Simulation summary

amorphous ternary oxide containing indium and gallium in a mole ratio of 1 to 2, In atom (neighbours O at 2.11, 2.15, 2.15 and 2.24 Å; nearest metal Ga at 3.08 Å; 2.11 Å from the defect) with the most spin in its sphere at an O vacancy (charge +1; the missing O was bonded to 1 In and 3 Ga; nearest metals Ga at 2.1 Å, In at 2.1 Å, Ga at 2.2 Å, Ga at 2.4 Å and Ga at 3.2 Å) / HSE06 on r2SCAN geometries (remark: a learned potential made the glass; it may ionize in a larger cell; this form is never the stable one in HSE06) / net s spin on the atom (in its PAW sphere) 0.153 electrons / net p spin on the atom (in its PAW sphere) 0.066 electrons / net d spin on the atom (in its PAW sphere) 0.010 electrons
amorphous phase of In-Ga-Zn-O with 10:1:1 cation stoichiometry, H atom (neighbours Zn at 1.83 Å (which has 5 O), In at 2.44 Å (5 O); nearest O at 2.24 and 2.49 Å) with the most spin in its sphere at interstitial H (charge 0; as H on metal; nearest metals Zn at 1.8 Å, In at 2.4 Å, Ga at 2.7 Å, In at 3.0 Å and Ga at 3.1 Å) / LAK on r2SCAN geometries (remark: a learned potential made the glass; this form is never the stable one in HSE06) / net s spin on the atom (in its PAW sphere) 0.267 electrons
amorphous InGaZnO4 of low density (5.53 g/cm³), In atom (neighbours O at 2.13, 2.16, 2.18, 2.20, 2.24 and 2.42 Å; nearest metal Zn at 3.27 Å; 3.95 Å from the defect) at an O vacancy holding one H (charge 0; as H on metal; the missing O was bonded to 2 In and 1 Ga; nearest metals Ga at 1.7 Å, In at 2.6 Å, Ga at 2.9 Å, Zn at 3.2 Å and Ga at 3.5 Å) / LAK on r2SCAN geometries (remark: a learned potential made the glass; it may ionize in a larger cell; this form is never the stable one in HSE06) / net s spin on the atom (in its PAW sphere) 0.005 electrons / net p spin on the atom (in its PAW sphere) 0.001 electrons / net d spin on the atom (in its PAW sphere) 0.000 electrons
amorphous phase of In-Ga-Zn-O with 5:1:6 cation stoichiometry, In atom (neighbours O at 2.08, 2.12, 2.13, 2.15 and 2.17 Å; nearest metal Zn at 3.02 Å; 4.37 Å from the defect) at an O vacancy holding one H (charge 0; as H on metal; the missing O was bonded to 2 In and 2 Zn; nearest metals In at 1.8 Å, In at 2.0 Å, In at 2.5 Å, Zn at 2.5 Å and Zn at 2.8 Å) / DFT (r2SCAN) (remark: a learned potential made the glass; it may ionize in a larger cell; this form is never the stable one in HSE06) / net s spin on the atom (in its PAW sphere) 0.002 electrons / net p spin on the atom (in its PAW sphere) 0.002 electrons / net d spin on the atom (in its PAW sphere) 0.001 electrons
amorphous In-Ga-Zn oxide (In:Ga:Zn = 2:1:3), In atom (neighbours O at 2.06, 2.09, 2.11, 2.13 and 2.17 Å; nearest metal Ga at 2.86 Å; 4.71 Å from the defect) at an O vacancy holding one H (charge 0; as H on metal; the missing O was bonded to 1 In and 3 Zn; nearest metals Zn at 1.9 Å, Zn at 2.2 Å, In at 2.2 Å, Zn at 2.4 Å and Zn at 3.2 Å) / DFT (r2SCAN) (remark: a learned potential made the glass; it may ionize in a larger cell; this form is never the stable one in HSE06) / net s spin on the atom (in its PAW sphere) 0.004 electrons / net p spin on the atom (in its PAW sphere) 0.003 electrons / net d spin on the atom (in its PAW sphere) 0.001 electrons
amorphous phase of In-Ga-Zn-O with 1:4:1 cation stoichiometry, Ga atom (neighbours O at 1.80, 1.84 and 1.87 Å; nearest metal Ga at 2.94 Å; 1.86 Å from the defect) with the most spin in its sphere at an O vacancy (charge +1; the missing O was bonded to 1 In and 2 Ga; nearest metals Ga at 1.8 Å, Ga at 1.9 Å, In at 2.2 Å, Ga at 3.0 Å and Ga at 3.2 Å) / HSE06 on r2SCAN geometries (remark: a learned potential made the glass; this form is never the stable one in HSE06) / net s spin on the atom (in its PAW sphere) 0.060 electrons / net p spin on the atom (in its PAW sphere) 0.089 electrons / net d spin on the atom (in its PAW sphere) 0.016 electrons
amorphous ternary oxide containing indium and gallium in a mole ratio of 1 to 5, In atom (neighbours O at 2.13, 2.14, 2.14, 2.14, 2.21 and 2.33 Å; nearest metal Ga at 3.14 Å; 4.87 Å from the defect) at an O vacancy (charge +1; the missing O was bonded to 1 In and 2 Ga; nearest metals Ga at 1.7 Å, In at 1.9 Å, Ga at 2.3 Å, Ga at 3.2 Å and Ga at 3.4 Å) / LAK on r2SCAN geometries (remark: a learned potential made the glass; this form is never the stable one in HSE06) / net s spin on the atom (in its PAW sphere) 0.001 electrons / net p spin on the atom (in its PAW sphere) 0.001 electrons / net d spin on the atom (in its PAW sphere) 0.001 electrons
amorphous In-Ga-Zn oxide (In:Ga:Zn = 1:2:1), Zn atom (neighbours O at 1.89, 1.89 and 1.91 Å; H at 1.86 Å; nearest metal Zn at 3.04 Å; 1.86 Å from the defect) at an O vacancy holding two H (charge +1; as H2; the missing O was bonded to 2 In, 1 Ga and 1 Zn; nearest metals Zn at 2.3 Å, In at 2.3 Å, In at 2.5 Å, Ga at 2.5 Å and In at 3.3 Å) / DFT (r2SCAN) (remark: a learned potential made the glass; this form is never the stable one in HSE06) / net s spin on the atom (in its PAW sphere) 0.014 electrons / net p spin on the atom (in its PAW sphere) 0.030 electrons / net d spin on the atom (in its PAW sphere) 0.013 electrons